We ran DFT-PBEsol on HfZr3V3N7 (No. 160) and found that its bulk modulus is 274 GPa.
When In on the Cd site (In_Cd) (site 1 of 8) in Cd4S3Se (No. 160) (1 in 24) is calculated with DFT-PBEsol, the calculated gap between filled and empty levels is 0.000 eV.
We ran optB88-vdW on the (0 1 0) facet of Nb3WMo2 (No. 8) (6.4 Å film) and found that its density of states within about 0.2 eV of the Fermi level is 1.113 states/eV per atom.
When TiAu2 (No. 129) is calculated with OFR2, the calculated band gap is 0.00 eV.
When the neutral Hf vacancy (V_Hf) (next to 6 N) in Hf3Ti2C2N3 (No. 166) (40-atom cell) is calculated with DFT-PBEsol, the density of states within about 0.4 eV of the Fermi level is 0.244 states/eV per atom.
When Li12Cu3SeBr14 (No. 8) is calculated with DFT-PBEsol, the calculated widest gap near the Fermi level is 2.010 eV and the calculated gap between filled and empty levels is 0.000 eV.
When Y4SnPTe2 (No. 10) is calculated with HLE17, the density of states within about 0.4 eV of the Fermi level is 0.336 states/eV per atom.
When InGa3PSb3 (Amm2) is calculated with B3PW91, the calculated band gap is 0.95 eV.
We ran MACE-MPA-0 (machine-learned potential) on the (1 0 0) facet of SrLaNiO4 (No. 107) (7.6 Å film) and found that its surface energy is 1.05 J/m2.
When Ba3Sr (P-6m2) is calculated with WC, the density of states within about 0.4 eV of the Fermi level is 1.467 states/eV per atom.
We ran GW (G₀W₀@r²SCAN) on a neutral Ba-on-Sr antisite (Ba_Sr) in BaSr2S3 (No. 164) (24-atom cell) and found that its calculated widest gap near the Fermi level is 3.865 eV and its calculated gap between filled and empty levels is 3.865 eV.
When the (1 0 1) facet of Zr2TiZn3 (No. 123) (6.1 Å film) is calculated with r²SCAN+SOC, the surface energy is 2.09 J/m2.
We ran r²SCAN+rVV10 on Zn on the Ti site (Zn_Ti) in 1T-TiS2 (No. 164) (1 in 9) and found that its substitution energy is 4.92 eV.
When the (0 1 0) facet of ZrInSb2 (No. 38) (7.9 Å film) is calculated with hybrid DFT (HSE06) (remark: doubtful: it includes the strain energy of another functional's geometry), the surface energy is 0.85 J/m2.
When La2Ni2In (No. 127) is calculated with PET-MAD-S 1.6 (machine-learned potential), the volume is 22.9 Å³/atom.
When the neutral In vacancy (V_In) (site 4 of 6) in In3NP2 (No. 156) (36-atom cell, from the pure elements) is calculated with SevenNet-l3i5 (machine-learned potential), the formation energy is 2.65 eV.
When a neutral Ta-on-Nb antisite (site 3 of 4) in Ta4Nb4AsP7 (Cm) (32-atom cell, from the pure elements) is calculated with WC (remark: doubtful: it includes the strain energy of another functional's geometry), the formation energy is 0.16 eV.
When the (11-20) surface of TiCoSn (P63/mmc) (8.8 Å film) is calculated with hybrid DFT (HSE06), the work function is 4.71 eV.
When the (11-20) facet of CdZn3S2Te2 (No. 156) (6.2 Å film) is calculated with DFT (r2SCAN), the electron affinity is 3.51 eV.
We ran mBEEF on Hf2NiC (Cmcm) and found that its density of states within about 0.2 eV of the Fermi level is 0.398 states/eV per atom.
When a neutral Mn vacancy in VMoMnFeAl (R3m) (35-atom cell) is calculated with hybrid DFT (HSE06), the density of states within about 0.4 eV of the Fermi level is 0.427 states/eV per atom.
We ran hybrid DFT (HSE06) on a neutral Zn self-interstitial (Zn_i) in Zn6STe5 (No. 6) (24-atom cell) and found that its calculated widest gap near the Fermi level is 0.575 eV.
We ran DFT-PBEsol on a (110) film of Pd2AgSb (about 9 Å thick (on the ordered crystal's own axes), with Cu for the outermost Ag) and found that its mean distance to the nearest neighbour is 2.641 Å, its height between the outermost atoms is 7.071 Å and its distance from a replaced site to the nearest atom of the rest of the film is 2.574 Å.
When Fe substituting for Co (4-fold site) in Hf2Co12Si7 (P-6) (1 in 24) is calculated with SevenNet-l3i5 (machine-learned potential), the substitution energy is 0.24 eV.